DFT results

MnFeNiGa in F-43m; TM; near-Fermi-level density of states (DOS, window half-width ≈ 0.2 eV) 0.536 states/eV per atom; average vF 1.903 10⁵ m/s; spin polarisation of the electronic states near the Fermi level 88.12 %; largest on-site spin moment 2.767 μ_B
GaMnGe in I4/mmm, #139; DFT (LDA); near-Fermi-level density of states (DOS, window half-width ≈ 0.2 eV) 0.538 states/eV per atom; spin polarisation of the electronic states near the Fermi level 17.46 %; largest on-site spin moment 2.631 μ_B; vs measured: GaMnGe (Cu2Sb type, P4/nmm): ordered moment 1.66 μB (for Mn, M(I) site)
ZrNbNiP in P21/m; HISS; near-Fermi-level density of states (DOS, window half-width ≈ 0.2 eV) 0.540 states/eV per atom
In6Mg5Sr, thin film exposing the (010) face, about 7 Å thick ({110} on the underlying tetragonal axes); DFT (r2SCAN); near-Fermi-level density of states (DOS, window half-width ≈ 0.2 eV) 0.522 states/eV per atom
Ir3Zr2Mg in P4/mmm, #123; DFT (LDA); near-Fermi-level density of states (DOS, window half-width ≈ 0.2 eV) 0.513 states/eV per atom
YCa4Se5 in I4/mmm, #139; HISS; near-Fermi-level density of states (DOS, window half-width ≈ 0.2 eV) 0.143 states/eV per atom
Nb5Ta2, thin film exposing the (0001) face, about 13 Å thick ({111} on the underlying cubic axes), with Ti for the outermost Ta; DFT-PBEsol; near-Fermi-level density of states (DOS, window half-width ≈ 0.2 eV) 1.474 states/eV per atom
SnAgDy in P6_3mc, #186; SCAN+rVV10 (remark: doubtful); near-Fermi-level density of states (DOS, window half-width ≈ 0.2 eV) 1.625 states/eV per atom
Ca, thin film exposing the (0001) face, about 13 Å thick, with Cd for the outermost Ca; DFT-PBEsol; near-Fermi-level density of states (DOS, window half-width ≈ 0.2 eV) 0.982 states/eV per atom
NdCu2In in Fm-3m, (110) surface, 4.7 Å film; MS-B86bl; near-Fermi-level density of states (DOS, window half-width ≈ 0.2 eV) 1.130 states/eV per atom; spin polarisation of the electronic states near the Fermi level 47.23 %; largest on-site spin moment 3.152 μ_B
FeN2(0 1 0) slab in Pnnm, #58, 11.4 Å film; r2SCAN+rVV10; near-Fermi-level density of states (DOS, window half-width ≈ 0.2 eV) 0.427 states/eV per atom
InHf6N in R-3, #148; HISS; near-Fermi-level density of states (DOS, window half-width ≈ 0.2 eV) 0.541 states/eV per atom
Sc8C2N3 in C2/m, (110) surface, 5.5 Å film; DFT-PBEsol; near-Fermi-level density of states (DOS, window half-width ≈ 0.2 eV) 0.980 states/eV per atom
AgCu9 in P4/mmm, (101) surface, 7.7 Å film; DFT-PBEsol (remark: doubtful: the k-mesh, or the interpolation on it, may be too coarse); near-Fermi-level density of states (DOS, window half-width ≈ 0.2 eV) 0.319 states/eV per atom
Pt5B2 in C2/c, (001) surface, 11.4 Å film; DFT (LDA); near-Fermi-level density of states (DOS, window half-width ≈ 0.2 eV) 0.478 states/eV per atom
PtFe8(1 0 0) slab in I4/mmm, #139, 8.6 Å film; DFT-PBEsol; near-Fermi-level density of states (DOS, window half-width ≈ 0.2 eV) 1.111 states/eV per atom; spin polarisation of the electronic states near the Fermi level -33.04 %; largest on-site spin moment 2.939 μ_B
Ta8Ti in I4/mmm, #139; SOGGA; near-Fermi-level density of states (DOS, window half-width ≈ 0.2 eV) 1.523 states/eV per atom
GaIrFe in P-62m, #189; hybrid DFT (HSE06); near-Fermi-level density of states (DOS, window half-width ≈ 0.2 eV) 0.273 states/eV per atom; spin polarisation of the electronic states near the Fermi level -14.98 %; largest on-site spin moment 3.465 μ_B
Al4CoRu3(1 0 0) slab in I4/mmm, #139, 10.4 Å film; DFT-PBEsol; near-Fermi-level density of states (DOS, window half-width ≈ 0.2 eV) 0.919 states/eV per atom
AlIn2Sb3(0 1 0) slab in Pmmn, #59, 11.7 Å film; DFT (r2SCAN) (remark: doubtful); near-Fermi-level density of states (DOS, window half-width ≈ 0.2 eV) 0.314 states/eV per atom
GaNi5Ir2(1 1 0) slab in Fmmm, #69, 6.3 Å film; hybrid DFT (HSE06); near-Fermi-level density of states (DOS, window half-width ≈ 0.2 eV) 0.305 states/eV per atom; spin polarisation of the electronic states near the Fermi level -7.61 %; largest on-site spin moment 1.083 μ_B
HfGa2-type Al2Ti(0 0 1) slab, 12.1 Å film; WC; near-Fermi-level density of states (DOS, window half-width ≈ 0.2 eV) 0.490 states/eV per atom
Nb2TiSi2 in P4/mbm, #127; r2SCAN+SOC; near-Fermi-level density of states (DOS, window half-width ≈ 0.2 eV) 0.253 states/eV per atom
In2Au5Sb2(11-20) slab in P-3m1, #164, 6.1 Å film; HISS; near-Fermi-level density of states (DOS, window half-width ≈ 0.2 eV) 0.301 states/eV per atom